DFT results

Calculations on Zr3Se5Te [R3] (-4.5% biaxial strain in the (0001) plane) with r2SCAN+D3(BJ) yield a theoretical band-gap energy of 0.00 eV.
With MACE-MPA-0 (machine-learned potential), we obtain for tetragonal Cr2FeGaN [P4/mmm, no. 123] ((001) in-plane biaxial strain of -1.2%) a V/N of 10.8 Å^3/atom.
With SevenNet-0 (machine-learned potential), we obtain for hexagonal Cd3S2Te [P63mc, no. 186] a V/N of 29.4 Å^3/atom.
Calculations on trigonal Al7As8In [P-3m1, no. 164] with DFT (r2SCAN) yield a V/N of 18.8 Å^3/atom.
With AM05, we obtain for orthorhombic Cu2Se3 [Immm, no. 71] a V/N of 19.3 Å^3/atom.
With DFT (LDA), we obtain for trigonal MoNb2S2Se4 [P3m1, no. 156] (+1.2% uniaxial deformation along [11-20]) a DOS within ~0.2 eV of EF of 0.618 states/eV per atom.
Calculations on trigonal Cs2F6Fe [P-3m1, no. 164] (↑↓↑↓ spin stacking of (10-10) planes) with DFT (r2SCAN) yield a theoretical band-gap energy of 0.00 eV.
Calculations on cubic Fe13Ge3 [Pm-3m, no. 221] (-3% uniaxial deformation along [111]) with hybrid DFT (HSE06) (remark: doubtful) yield a V/N of 12.5 Å^3/atom.
Calculations on tetragonal Ga2GeMn5 [I-4m2, no. 119] with hybrid DFT (HSE06) (remark: not the ground state) yield a DOS within ~0.4 eV of EF of 0.405 states/eV per atom and a highest spin magnetic moment among all atomic sites of 4.445 μ_B.
Calculations on monoclinic Cu7Pt5 [Cm, no. 8] ((001) in-plane biaxial strain of -1.5%) with DFT (r2SCAN) yield a V/N of 13.1 Å^3/atom.
Calculations on orthorhombic Nb2O8VW [Cmmm, no. 65] with SevenNet-0 (machine-learned potential) (remark: not the ground state) yield a lowest zone-centre optic mode frequency (negative when imaginary) of -363.1 cm-1.
With PBEsol+D3, we obtain for tetragonal Li2MgS4Si [I-42m, no. 121] a V/N of 19.3 Å^3/atom.